First-principles data

A Ga atom (bonded to 4 O; 1.96 Å from the defect) at an O vacancy (charge +2; the missing O was bonded to 2 In, 1 Ga and 1 Zn; nearest metals Ga at 2.0 Å, Zn at 2.0 Å, In at 2.2 Å, In at 2.7 Å and In at 2.8 Å) in amorphous InGaZnO4 of low density (5.53 g/cm³) was studied in r2SCAN (remark: not checked against measurements; a learned potential made the glass; without the cell's charged background, about 0.2 eV higher per unit of positive charge; with the core hole its sign may differ), where its initial-state contribution to the Ga 1s binding energy shift from the average over Ga atoms in the defect-free film equals 0.17 eV and its initial-state Ga 1s core-level binding energy shift relative to the same atom in the defect-free structure equals -0.04 eV.
Within r2SCAN, a Ga atom (bonded to 4 O; 3.31 Å from the defect) at interstitial H (charge -1; as H on metal; nearest metals Ga at 1.6 Å, Ga at 2.5 Å, Ga at 2.8 Å, Ga at 3.0 Å and Ga at 3.3 Å) in amorphous oxide of Ga and Zn in the atomic ratio 5:1 (remark: not checked against measurements; a learned potential made the glass; usually not the lowest form at this charge; without the cell's charged background, about 0.2 eV higher per unit of positive charge; with the core hole its sign may differ) is found to have an initial-state contribution to the Ga 1s binding energy shift from the average over Ga atoms in the defect-free film of -0.54 eV and an initial-state Ga 1s core-level binding energy shift relative to the same atom in the defect-free structure of -0.16 eV.
Within r2SCAN, a Ga atom (with a share of the trapped electrons; neighbours O at 1.85, 1.89 and 1.99 Å; nearest metal Ga at 2.53 Å; 1.61 Å from the defect) at an O vacancy (charge 0; the missing O was bonded to 3 Ga; nearest metals Ga at 1.4 Å, Ga at 1.6 Å, Ga at 3.3 Å, Zn at 3.3 Å and Zn at 3.3 Å) in non-crystalline In–Ga–Zn oxide with [In]:[Ga]:[Zn] = 1:3:2 (remark: not checked against measurements; a learned potential made the glass; with the core hole its sign may differ) is found to have an initial-state contribution to the Ga 1s binding energy shift from the average over Ga atoms in the defect-free film of 0.07 eV and an initial-state Ga 1s core-level binding energy shift relative to the same atom in the defect-free structure of 0.22 eV.
A Ga atom (bonded to 4 O; 2.46 Å from the defect) at interstitial H (charge +1; as a hydroxyl; nearest metals Ga at 2.4 Å, Ga at 2.5 Å, In at 2.6 Å, In at 2.9 Å and In at 3.1 Å) in amorphous oxide of In and Ga in the atomic ratio 1:2 was studied in r2SCAN (remark: not checked against measurements; a learned potential made the glass; without the cell's charged background, about 0.2 eV higher per unit of positive charge; with the core hole its sign may differ), where its initial-state contribution to the Ga 1s binding energy shift from the average over Ga atoms in the defect-free film equals -0.05 eV and its initial-state Ga 1s core-level binding energy shift relative to the same atom in the defect-free structure equals -0.14 eV.
Within r2SCAN, a Ga atom (bonded to 4 O; 2.78 Å from the defect) at an O vacancy holding two H (charge +2; as one H on metal and a hydroxyl; the missing O was bonded to 3 Ga; nearest metals Ga at 1.8 Å, Ga at 1.9 Å, Ga at 2.2 Å, Ga at 2.8 Å and Ga at 2.9 Å) in amorphous Ga2O3 (remark: not checked against measurements; a learned potential made the glass; without the cell's charged background, about 0.2 eV higher per unit of positive charge; with the core hole its sign may differ) is found to have an initial-state contribution to the Ga 1s binding energy shift from the average over Ga atoms in the defect-free film of -0.07 eV and an initial-state Ga 1s core-level binding energy shift relative to the same atom in the defect-free structure of 0.11 eV.
Within r2SCAN, a Ga atom (bonded to 5 O; 2.66 Å from the defect) at an O vacancy holding one H (charge +1; as H on metal; the missing O was bonded to 2 In and 2 Ga; nearest metals In at 2.2 Å, Ga at 2.4 Å, Ga at 2.4 Å, In at 2.8 Å and Ga at 3.4 Å) in amorphous oxide of In and Ga in the atomic ratio 1:1 (remark: not checked against measurements; a learned potential made the glass; without the cell's charged background, about 0.2 eV higher per unit of positive charge; with the core hole its sign may differ) is found to have an initial-state contribution to the Ga 1s binding energy shift from the average over Ga atoms in the defect-free film of -0.17 eV and an initial-state Ga 1s core-level binding energy shift relative to the same atom in the defect-free structure of -0.05 eV.
Within r2SCAN, a Ga atom (with a share of the trapped electrons; neighbours O at 1.86, 1.92 and 1.96 Å; nearest metal Zn at 2.57 Å; 1.54 Å from the defect) at an O vacancy (charge 0; the missing O was bonded to 1 Ga and 2 Zn; nearest metals Ga at 1.5 Å, Zn at 1.6 Å, Zn at 2.0 Å, Zn at 3.5 Å and Zn at 3.6 Å) in non-crystalline In–Ga–Zn oxide with [In]:[Ga]:[Zn] = 1:1:2 (remark: not checked against measurements; a learned potential made the glass; with the core hole its sign may differ) is found to have an initial-state contribution to the Ga 1s binding energy shift from the average over Ga atoms in the defect-free film of 0.28 eV and an initial-state Ga 1s core-level binding energy shift relative to the same atom in the defect-free structure of 0.40 eV.
A Ga atom (bonded to 4 O and 1 H; to 5 O without the defect; 1.93 Å from the defect) at an O vacancy holding one H (charge +1; as H on metal; the missing O was bonded to 2 In and 2 Ga; nearest metals Ga at 1.8 Å, Ga at 2.0 Å, In at 2.3 Å, In at 2.4 Å and Ga at 3.4 Å) in amorphous In-Ga-Zn oxide (In:Ga:Zn = 4:1:1) was studied in r2SCAN (remark: not checked against measurements; a learned potential made the glass; without the cell's charged background, about 0.2 eV higher per unit of positive charge; with the core hole its sign may differ), where its initial-state contribution to the Ga 1s binding energy shift from the average over Ga atoms in the defect-free film equals 0.61 eV and its initial-state Ga 1s core-level binding energy shift relative to the same atom in the defect-free structure equals 0.63 eV.
A Ga atom (bonded to 4 O; to 5 O without the defect; 2.05 Å from the defect) at an O vacancy (charge +2; the missing O was bonded to 1 In, 1 Ga and 2 Zn; nearest metals Zn at 2.0 Å, Ga at 2.1 Å, In at 2.3 Å, Zn at 2.8 Å and Zn at 3.0 Å) in non-crystalline In–Ga–Zn oxide with [In]:[Ga]:[Zn] = 5:1:6 was studied in r2SCAN (remark: not checked against measurements; a learned potential made the glass; without the cell's charged background, about 0.2 eV higher per unit of positive charge; with the core hole its sign may differ), where its initial-state contribution to the Ga 1s binding energy shift from the average over Ga atoms in the defect-free film equals 0.49 eV and its initial-state Ga 1s core-level binding energy shift relative to the same atom in the defect-free structure equals 0.69 eV.
Within r2SCAN, a Ga atom (neighbours O at 1.80, 1.82 and 1.87 Å; H at 1.69 Å; nearest metal Zn at 3.08 Å; 1.69 Å from the defect) at an O vacancy holding two H (charge +2; as one H on metal and a hydroxyl; the missing O was bonded to 2 Ga and 1 Zn; nearest metals Ga at 1.8 Å, Ga at 1.9 Å, Zn at 2.3 Å, Zn at 2.7 Å and Zn at 3.6 Å) in amorphous oxide of Ga and Zn in the atomic ratio 1:2 (remark: not checked against measurements; a learned potential made the glass; without the cell's charged background, about 0.2 eV higher per unit of positive charge; with the core hole its sign may differ) is found to have an initial-state contribution to the Ga 1s binding energy shift from the average over Ga atoms in the defect-free film of 1.15 eV and an initial-state Ga 1s core-level binding energy shift relative to the same atom in the defect-free structure of 1.39 eV.
A Ga atom (bonded to 5 O; 3.78 Å from the defect) at an O vacancy (charge +2; the missing O was bonded to 1 Ga and 3 Zn; nearest metals Ga at 2.5 Å, Zn at 2.6 Å, Zn at 2.7 Å, Zn at 2.8 Å and Ga at 3.6 Å) in amorphous oxide of Ga and Zn in the atomic ratio 1:1 was studied in r2SCAN (remark: not checked against measurements; a learned potential made the glass; includes a lasting rearrangement of the glass; without the cell's charged background, about 0.2 eV higher per unit of positive charge; with the core hole its sign may differ), where its initial-state contribution to the Ga 1s binding energy shift from the average over Ga atoms in the defect-free film equals -0.50 eV and its initial-state Ga 1s core-level binding energy shift relative to the same atom in the defect-free structure equals -0.54 eV.
Within r2SCAN, a Ga atom (bonded to 4 O; 3.48 Å from the defect) at interstitial H (charge +1; as a hydroxyl; nearest metals Zn at 2.3 Å, Zn at 2.4 Å, In at 2.6 Å, In at 2.6 Å and In at 2.8 Å) in non-crystalline In–Ga–Zn oxide with [In]:[Ga]:[Zn] = 3:1:2 (remark: not checked against measurements; a learned potential made the glass; without the cell's charged background, about 0.2 eV higher per unit of positive charge; with the core hole its sign may differ) is found to have an initial-state contribution to the Ga 1s binding energy shift from the average over Ga atoms in the defect-free film of -0.05 eV and an initial-state Ga 1s core-level binding energy shift relative to the same atom in the defect-free structure of -0.12 eV.